Simulation summary

r²SCAN run on amorphous InGaZnO4 of low density (4.75 g/cm³), O atom (neighbours Zn at 1.94 Å (which has 4 O), Zn at 1.95 Å (4 O), In at 2.03 Å (5 O); 2.83 Å from the defect) at an O vacancy holding one H (charge -1; as H on metal; the missing O was bonded to 1 In, 1 Ga and 1 Zn; nearest metals Zn at 1.6 Å, Ga at 2.0 Å, In at 2.5 Å, Ga at 3.2 Å and Zn at 3.7 Å) (remark: not checked against measurements; a learned potential made the glass; metals trap two of the electrons, and in HSE06 such forms are almost never as stable as charge +1; without the cell's charged background, about 0.2 eV higher per unit of positive charge; with the core hole its sign may differ) finished: O 1s BE shift (initial state only) vs. mean O BE of the defect-free film = -0.76 eV, defect-induced initial-state shift in the O 1s binding energy of the same atom = -1.09 eV